DFT results

Q: What does DFT-r2SCAN give for La5Nb2O12 [C2/m] (+2.25% axial strain in the [100] direction)?
A: The atomic volume is 15.7 Å³/atom.